Simulation summary

At the r2SCAN+rVV10//rev-vdW-DF2 level, the bond scission of adsorbed CH₃CHCH₂ that gives CH₃CCH₂* and H* on copper (111) (remark: not checked against measurements) shows a reaction energy (each species adsorbed separately) of 0.65 eV.

At the DFT (r2SCAN) level, an In atom (bonded to 5 O; 3.01 Å from the defect) at interstitial H (charge -1; as a hydroxyl; nearest metals Zn at 2.5 Å, In at 2.6 Å, In at 2.6 Å, Zn at 2.9 Å and Ga at 3.0 Å) in amorphous In-Ga-Zn oxide (In:Ga:Zn = 2:2:1) (remark: such values missed their lab check, which had only other elements; a learned potential made the glass; metals trap two of the electrons, and in HSE06 such forms are almost never as stable as charge +1; includes a lasting rearrangement of the glass) shows a quadrupole coupling C_Q of ¹¹⁵In of -152 MHz and a field-gradient asymmetry η of 0.84.

At the DFT (r2SCAN) level, an O atom (of a hydroxyl; neighbours Ga at 1.91 Å (which has 4 O), In at 2.24 Å (5 O), Zn at 2.33 Å (5 O); H at 0.973 Å; 0.97 Å from the defect) at interstitial H (charge -1; as a hydroxyl; nearest metals Ga at 2.5 Å, Zn at 2.6 Å, Ga at 2.6 Å, In at 2.8 Å and Ga at 3.0 Å) in a-InGaZnO₄ (cooling rate 270 K/ps) (remark: not checked against measurements; a learned potential made the glass; metals trap two of the electrons, and in HSE06 such forms are almost never as stable as charge +1; includes a lasting rearrangement of the glass; without the cell's charged background, about 0.2 eV higher per unit of positive charge; with the core hole its sign may differ) shows an initial-state O 1s binding-energy shift (relative to its element's mean in the defect-free film) of 1.15 eV and an initial-state O 1s binding-energy shift (relative to the same atom without the defect) of 1.76 eV.

According to ωB97M-V//PBE0-D3(BJ) in PySCF, the gas-phase reaction CoCp(CO)2 → Co(CO)2 + Cp (remark: not checked against measurements; unsure, as CCSD(T) disagrees) has a reaction enthalpy at 298 K of 314.2 kJ/mol.

According to DFT (r2SCAN), an O atom (bonded to 3 Ga at 1.82 to 2.01 Å) (the lower in coupling of 2 such) in amorphous Ga2O3 (defect-free, quenched sample 4) (remark: such values missed their lab check; a learned potential made the glass) has a quadrupole coupling C_Q of ¹⁷O of 5.68 MHz and a field-gradient asymmetry η of 0.52.

According to TASK, a near-interface carbon interstitial in SiO₂/4H-SiC(11̄00) (0.9 Å into the 4H-SiC from interface 1, bonded to 3 C at charge +2, bonded to 3 C + 1 Si at charge -4) (remark: one site in one model; a metastable level in HSE06; includes a wider rearrangement of the stack; the defect moves or rebonds away from this site; not converged with the cell's size; an unsure charge correction; the same calculation in HSE06 missed its lab check) has a transition level above valence band of 4H-SiC (-1/-2) of 0.75 eV.

According to HSE06 on r2SCAN+rVV10 geometries, a Pca2_1 ZrO₂ (001) slab in vacuum (6 cation layers) ([001] polar axis, 1×2 in-plane cell, 2 OH⁻ per 53 Å² cell bound to the positive side, each balanced by one H⁺ bound to the negative side) (remark: this method missed its lab check; sensitive to the arrangement of H; the k-mesh can miss a band edge) has an ionisation energy (from the bulk band edge, polarization's positive face) of 7.49 eV and an ionisation energy (from the bulk band edge, polarization's negative face) of 6.48 eV.

According to r2SCAN+rVV10, a rhombohedral HfO₂ (111) slab model (space group R3, No. 146, 5 cation layers, no substrate) (indexed on a 5.1 × 5.1 × 5.1 Å cell, 1×2 cell, with 1 × (O²⁻ added on the positive face and O²⁻ taken off on the negative face) per 88 Å² cell, faces named by its polarization as cut) (remark: not checked against measurements; the film left that phase as it relaxed, and what it became depends on the search) has an excess stress per face along the cell's 7.13 Å edge (positive if tensile) of -0.14 N/m, an excess stress per face perpendicular to the cell's 7.13 Å edge (positive if tensile) of 3.73 N/m and a magnitude of the shear excess stress per face along the cell's 7.13 Å edge of 1.97 N/m.

According to RPBE//rev-vdW-DF2, the reaction N2H4* → 2 NH2* on Ru(0001) precovered with 1.3 (EtCp) per nm² (1.59 nm² of surface per periodic cell) (remark: not checked against measurements) has a reaction energy (each species adsorbed separately) of -2.08 eV.

According to ωB97M-V//PBE0-D3(BJ), the gas-phase reaction ScH3 + H2O → ScH2(OH) + H2 (remark: not checked against measurements) has a reaction enthalpy at 298 K of -188.7 kJ/mol, a Gibbs energy of reaction at 298 K and 1 bar of -187 kJ/mol, a Gibbs energy of reaction at 500 K and 1 bar of -186 kJ/mol and a Gibbs energy of reaction at 700 K and 1 bar of -186 kJ/mol.

According to r2SCAN + Boltzmann transport, fcc Ir(100) with 7.6 H atoms per nm², deposited at random and annealed (mean of 2 samples, 118 Å² surface cell) (remark: this method missed its lab check) has a diffuseness 1 - p of electron scattering (share of drift momentum lost, 0 if specular) of 0.425 and an added resistivity times thickness per surface of a thick film of 3.15 μΩ cm nm.

At the r2SCAN + SOC + Boltzmann transport with a constant relaxation time level, NbTe₄ in P4/mcc (at the r2SCAN equilibrium geometry) (remark: the same calculation in r2SCAN missed its lab check on Hall coefficients for a constant mean free path; without dispersion, so weakly bound layers or chains may lie too far apart; so anisotropic that a polycrystal's value can lie far from the mean) shows an ordinary weak-field Hall coefficient at 295 K (negative if electron-like) (field along a) of -5.99 ×10⁻¹⁰ m³/C, an ordinary weak-field Hall coefficient at 295 K (negative if electron-like) (field along c) of -46.3 ×10⁻¹⁰ m³/C and an ordinary weak-field Hall coefficient at 295 K (negative if electron-like) (averaged over directions) of -19.4 ×10⁻¹⁰ m³/C.

At the r2SCAN with HSE06 band edges level, O on Ge's site in zinc-blende GeSi in F-43m (remark: a less sure level) shows a zero phonon line (hole capture at charge -1) of 0.61 eV, a relaxation energy (hole capture at charge -1) of 0.09 eV, a mean phonon energy (hole capture at charge -1) of 29 meV, a lower bound on the Huang Rhys factor (hole capture at charge -1) of 3.2, a classical barrier to nonradiative capture (hole capture at charge -1) of 0.73 eV and an emission width at 300 K (hole capture at charge -1) of 0.17 eV.

According to transition-state theory on r2SCAN+rVV10, the etch step (*Si)2SiF2 + HF(g) → (*Si)SiF3 + *SiH (HF breaking the Si-Si back bond; once the site has reacted with 1 F2) on Si(111), with one F on each top Si atom (1.15 nm² cell) (remark: this method missed its lab check on barriers; an adsorbed atom starts beneath the surface) has a log10 of the rate of crossing the barrier in s⁻¹ (from the gas at 1 Torr, per free site, 25 °C) of -12.9, a log10 of the rate of crossing the barrier in s⁻¹ (from the gas at 1 Torr, per free site, 250 °C) of -6.3, a log10 of the rate of crossing the barrier in s⁻¹ (from the gas at 1 Torr, per free site, 600 °C) of -2.6, a log10 of the rate constant of crossing the barrier in s⁻¹ (from the adsorbed state, 25 °C) of -6.7 and a log10 of the rate constant of crossing the barrier in s⁻¹ (from the adsorbed state, 250 °C) of 1.2.

At the r2SCAN-D4//ωB97X-D3(BJ) level, gaseous VCl3(NMe2) (name: trichloro(dimethylamido)vanadium) (remark: not checked against measurements; the double hybrid and the other functionals disagree) shows an adiabatic ionization energy of 7.94 eV.

According to optB88-vdW//rev-vdW-DF2, atomic F adlayer on Si-terminated NbSi₂(101̄2) (1.53 nm² of surface per periodic cell) (remark: not checked against measurements) has a mean formation energy per adsorbate (0.7 per nm², against F2(g)) of -4.02 eV and a mean formation energy per adsorbate (2.0 per nm², against F2(g)) of -4.03 eV.

According to rev-vdW-DF2, HCHO(a) → CH₂(a) + O(a) on the Si-terminated (110) face of Mo₃Si (remark: this method missed its lab check) has an activation barrier from the adsorbed reactant of 0.64 eV and an energy of the transition state relative to the gas-phase reactant of -0.66 eV.

According to PBE0-D3(BJ)//ωB97X-D3(BJ), electron-impact ion-pair formation from gas-phase TaHF giving TaF⁺ and H⁻ (remark: not checked against measurements; a ground state's spin is unsure) has a thermochemical threshold energy at 0 K of 9.78 eV.

According to r2SCAN on r2SCAN+rVV10 geometries, a surface Zn atom (bonded to 3 O and 2 F; 1.1 Å below the surface's top heavy atom; one of 6 alike) of fluorinated wurtzite ZnO(0001), with 5.6 bridging F per nm² (remark: the slab has an unscreened polarization field) has a Bader charge of Zn (ground state) of 1.36 e and a Bader charge of Zn (with the core hole, counting its charge) of 1.94 e.

According to DFT (r2SCAN), Gd-doped wurtzite AlN with Gd on 8.33% of cation sites ((0001) film, εxx = εyy = +1%, single SQS cell (Al₄₄Gd₄N₄₈), lowest unconstrained switching pathway found, 48 f.u. switched) (remark: not checked against measurements) has a switching barrier of 65.3 meV per formula unit.

At the B2GP-PLYP-D3(BJ)//ωB97X-D3(BJ) level, the gas-phase dissociative electron attachment e⁻ + Y(SMe)3 → Y(SMe)2 + SMe⁻ (remark: not checked against measurements) shows a thermochemical threshold energy at 0 K of 2.17 eV.

At the DFT (PBEsol) level, ScNi in Pm3̄m shows a lattice constant a of 3.122 Å. Experimentally, it has a = 3.171 Å (CsCl type).

At the DFT (r2SCAN) level, the N-P pair (Nᵢ–P_{C}) in 4H-SiC (polytype 4H, defect charge 0, local symmetry C1) shows a bond length N-C (at the defect) of 1.433 Å and a net spin moment of 0 μB.

According to DFT (r2SCAN), a silicon–nitrogen divacancy (VSi–VN) in β-Si₃N₄ (N site surrounded by 3 Si atoms averaging 1.73 Å away, m_tot(q = 0) = 1 μB, m_tot(q = -1) = 0 μB, q = -1 not in its ground-state configuration) (remark: such energies were too low in their lab check) has a vertical emission energy if radiative (electron capture at charge 0) of 3.10 eV, a vertical photoionization energy (electron release from charge -1) of 4.36 eV, a vertical emission energy if radiative (hole capture at charge -1) of 0.63 eV and a vertical photoionization energy (hole release from charge 0) of 1.88 eV.